monoclinic Fe2Li2OSe3 in Pc | DFT (r2SCAN) | spin polarisation of a current along its best direction: 0.0 % | largest altermagnetic splitting: 0.00 eV | mean altermagnetic splitting: 0.000 eV | lead of the best altermagnetic order over the best other: -158.4 meV per magnetic atom
RbMnAs in P4/nmm | DFT (r2SCAN) | spin polarisation of a current along its best direction: 0.0 % | largest altermagnetic splitting: 0.00 eV | mean altermagnetic splitting: 0.000 eV
tetragonal manganese tungstate (MnWO4) in I4_1md | r2SCAN+U | spin polarisation of a current along its best direction: 0.0 % | largest altermagnetic splitting: 0.00 eV | mean altermagnetic splitting: 0.000 eV | lead of the best altermagnetic order over the best other: -1.3 meV per magnetic atom
monoclinic FeMn2Cl6 in C2/m | r2SCAN+U+rVV10 | spin polarisation of a current along its best direction: 0.0 % | largest altermagnetic splitting: 0.00 eV | mean altermagnetic splitting: 0.000 eV
monoclinic tungsten pentachloride (WCl5) in C2/c | r2SCAN+U+rVV10 | spin polarisation of a current along its best direction: 0.0 % | largest altermagnetic splitting: 0.00 eV | mean altermagnetic splitting: 0.000 eV | lead of the best altermagnetic order over the best other: -4.5 meV per magnetic atom
HgFe2S4 in P-42m | DFT (r2SCAN) | spin polarisation of a current along its best direction: 0.0 % | largest altermagnetic splitting: 0.00 eV | mean altermagnetic splitting: 0.000 eV | lead of the best altermagnetic order over the best other: -11.4 meV per magnetic atom
trigonal Mn2NaSbTe in P3m1 | r2SCAN+rVV10 | spin polarisation of a current along its best direction: 0.0 % | largest altermagnetic splitting: 0.00 eV | mean altermagnetic splitting: 0.000 eV
orthorhombic CrMn4Se5 in C222_1 | DFT (r2SCAN) | spin polarisation of a current along its best direction: 0.0 % | largest altermagnetic splitting: 0.00 eV | mean altermagnetic splitting: 0.000 eV | lead of the best altermagnetic order over the best other: -30.0 meV per magnetic atom
tetragonal PdNiLiF6 in P4_2nm | DFT (r2SCAN) | spin polarisation of a current along its best direction: 0.0 % | largest altermagnetic splitting: 0.00 eV | mean altermagnetic splitting: 0.000 eV | lead of the best altermagnetic order over the best other: -2.7 meV per magnetic atom
monoclinic Cr2LiO4 in C2/c | r2SCAN+U | spin polarisation of a current along its best direction: 0.0 % | largest altermagnetic splitting: 0.00 eV | mean altermagnetic splitting: 0.000 eV | lead of the best altermagnetic order over the best other: -0.3 meV per magnetic atom
tetragonal TlMn2SbTe in I4_1md | DFT (r2SCAN) | spin polarisation of a current along its best direction: 0.0 % | largest altermagnetic splitting: 0.00 eV | mean altermagnetic splitting: 0.000 eV | lead of the best altermagnetic order over the best other: 0.0 meV per magnetic atom
Sr2FeWO6 in P21/c | r2SCAN+U | spin polarisation of a current along its best direction: 0.0 % | largest altermagnetic splitting: 0.00 eV | mean altermagnetic splitting: 0.000 eV | lead of the best altermagnetic order over the best other: -5.6 meV per magnetic atom